DFT results

Q: What does DFT-r2SCAN give for GaIn7Sr2 (P-4m2, #115)?
A: The colour CIELAB (L*) is 81, the colour CIELAB (a*) is 2, the colour CIELAB (b*) is -8 and the colour CIELAB (C*) is 8.

Q: What does DFT-r2SCAN give for Al3La4Zn (P4/mmm, #123)?
A: The colour CIELAB (L*) is 82, the colour CIELAB (a*) is -1, the colour CIELAB (b*) is -6 and the colour CIELAB (C*) is 6.

Task: estimate the DFT-r2SCAN result for CLa2Sc2Si2 (I4/mmm, #139).
Answer: colour CIELAB (L*) 70, colour CIELAB (a*) 1, colour CIELAB (b*) 3 and colour CIELAB (C*) 4

Q: What does DFT-r2SCAN give for Ca3Pt8In (R3m)?
A: The colour CIELAB (L*) is 80, the colour CIELAB (a*) is 0.00, the colour CIELAB (b*) is 1 and the colour CIELAB (C*) is 1.

Q: What does DFT-r2SCAN give for L12 PbPd3?
A: The colour CIELAB (L*) is 86, the colour CIELAB (a*) is 0.00, the colour CIELAB (b*) is 3 and the colour CIELAB (C*) is 3.

Task: estimate the DFT-r2SCAN result for Ga3RhSr2 (P63/mmc, #194).
Answer: colour CIELAB (L*) 76, colour CIELAB (a*) 0.00, colour CIELAB (b*) 1 and colour CIELAB (C*) 1

Q: What does DFT-r2SCAN give for Al2GaRhSc3Si2 (Amm2, #38)?
A: The colour CIELAB (L*) is 75, the colour CIELAB (a*) is 5, the colour CIELAB (b*) is -3 and the colour CIELAB (C*) is 6.

Task: estimate the DFT-r2SCAN result for AgAu6Ga (P4/mmm, #123).
Answer: colour CIELAB (L*) 80, colour CIELAB (a*) 14, colour CIELAB (b*) 6 and colour CIELAB (C*) 16

Task: estimate the DFT-r2SCAN result for CaCuNi2 (R-3m, #166).
Answer: colour CIELAB (L*) 80, colour CIELAB (a*) 1, colour CIELAB (b*) 5 and colour CIELAB (C*) 5

Q: What does DFT-r2SCAN give for Pt2SrZn3 (P6/mmm, #191)?
A: The colour CIELAB (L*) is 83, the colour CIELAB (a*) is 2, the colour CIELAB (b*) is 15 and the colour CIELAB (C*) is 15.

Task: estimate the DFT-r2SCAN result for Ga2Mg3Zn5 (C2/c, #15).
Answer: colour CIELAB (L*) 93, colour CIELAB (a*) 0.00, colour CIELAB (b*) 0.00 and colour CIELAB (C*) 0.00

Task: estimate the DFT-r2SCAN result for CaCu2Y2 (P4/mbm, #127).
Answer: colour CIELAB (L*) 82, colour CIELAB (a*) -2, colour CIELAB (b*) 16 and colour CIELAB (C*) 16

Q: What does DFT-r2SCAN give for B12Hf (Fm-3m, #225)?
A: The colour CIELAB (L*) is 55, the colour CIELAB (a*) is 19, the colour CIELAB (b*) is -10 and the colour CIELAB (C*) is 22.

Q: What does r²SCAN+U give for Ce2O4PuTe (P4/mmm, #123)?
A: The colour CIELAB (L*) is 56, the colour CIELAB (a*) is -2, the colour CIELAB (b*) is 2 and the colour CIELAB (C*) is 2.

Q: What does DFT-r2SCAN give for Li7Pb2 (P-3m1, #164)?
A: The colour CIELAB (L*) is 69, the colour CIELAB (a*) is 16, the colour CIELAB (b*) is 0.00 and the colour CIELAB (C*) is 16.

Q: What does DFT-r2SCAN give for BiPd9Sc2 (P4/mmm, #123)?
A: The colour CIELAB (L*) is 81, the colour CIELAB (a*) is -1, the colour CIELAB (b*) is -5 and the colour CIELAB (C*) is 5.

Task: estimate the DFT-r2SCAN result for TiMnRu2 (P4/mmm).
Answer: colour CIELAB (L*) 81, colour CIELAB (a*) -2, colour CIELAB (b*) -5 and colour CIELAB (C*) 5

Task: estimate the DFT-r2SCAN result for Y2In5Ge (Pmmm).
Answer: colour CIELAB (L*) 87, colour CIELAB (a*) -1, colour CIELAB (b*) 0.00 and colour CIELAB (C*) 1

Q: What does DFT-r2SCAN give for Au3Cu3Pd (R-3, #148)?
A: The colour CIELAB (L*) is 81, the colour CIELAB (a*) is 1, the colour CIELAB (b*) is 6 and the colour CIELAB (C*) is 6.

Task: estimate the DFT-r2SCAN result for Mo2Nb4Ta3 (C2/m, #12).
Answer: colour CIELAB (L*) 79, colour CIELAB (a*) 1, colour CIELAB (b*) 0.00 and colour CIELAB (C*) 1

Task: estimate the DFT-r2SCAN result for Sr3Mg4Pt4 (Immm).
Answer: colour CIELAB (L*) 78, colour CIELAB (a*) 4, colour CIELAB (b*) 7 and colour CIELAB (C*) 9

Q: What does DFT-r2SCAN give for LiNSnSr (I4mm, #107)?
A: The colour CIELAB (L*) is 62, the colour CIELAB (a*) is 10, the colour CIELAB (b*) is -8 and the colour CIELAB (C*) is 13.

Q: What does DFT-r2SCAN give for Sr3Rh2Sn7 (Cmmm)?
A: The colour CIELAB (L*) is 75, the colour CIELAB (a*) is 4, the colour CIELAB (b*) is 1 and the colour CIELAB (C*) is 4.

Q: What does DFT-r2SCAN give for CrIrNiRh (Pmm2, #25)?
A: The colour CIELAB (L*) is 86, the colour CIELAB (a*) is 0.00, the colour CIELAB (b*) is 2 and the colour CIELAB (C*) is 2.

Q: What does DFT-r2SCAN give for CrMoPtRu (Pmmm, #47)?
A: The colour CIELAB (L*) is 85, the colour CIELAB (a*) is 0.00, the colour CIELAB (b*) is 1 and the colour CIELAB (C*) is 1.

Q: What does DFT-r2SCAN give for Cu3La2Rh (Pmm2, #25)?
A: The colour CIELAB (L*) is 79, the colour CIELAB (a*) is 0.00, the colour CIELAB (b*) is 3 and the colour CIELAB (C*) is 3.

Q: What does r²SCAN+rVV10 give for Sr4Te5Y (I4/m, #87)?
A: The colour CIELAB (L*) is 48, the colour CIELAB (a*) is 0.00, the colour CIELAB (b*) is -12 and the colour CIELAB (C*) is 12.

Q: What does DFT-r2SCAN give for Co2MnNb (Fm-3m, #225)?
A: The colour CIELAB (L*) is 78, the colour CIELAB (a*) is 0.00, the colour CIELAB (b*) is -5 and the colour CIELAB (C*) is 5.

Task: estimate the r²SCAN+rVV10 result for Ba2PtSb2 (C2/m, #12).
Answer: colour CIELAB (L*) 68, colour CIELAB (a*) 1, colour CIELAB (b*) 1 and colour CIELAB (C*) 1

Q: What does r²SCAN+rVV10 give for Y3Sb2As (I4/mmm)?
A: The colour CIELAB (L*) is 68, the colour CIELAB (a*) is 0.00, the colour CIELAB (b*) is 1 and the colour CIELAB (C*) is 1.

Q: What does DFT-r2SCAN give for InYZn (Imm2, #44)?
A: The colour CIELAB (L*) is 75, the colour CIELAB (a*) is 1, the colour CIELAB (b*) is 3 and the colour CIELAB (C*) is 4.

Task: estimate the DFT-r2SCAN result for CaPt5Sb2 (Immm, #71).
Answer: colour CIELAB (L*) 79, colour CIELAB (a*) -2, colour CIELAB (b*) 9 and colour CIELAB (C*) 9